Calculated properties

r²SCAN with semicore states predicts that an O atom (bonded to 2 In and 1 Ga at 1.86 to 2.11 Å) in amorphous InGaZnO4 of low density (4.75 g/cm³) (defect-free, quenched sample 3) (remark: such values missed their lab check; a learned potential made the glass) has a quadrupole coupling C_Q of ¹⁷O of 4.95 MHz.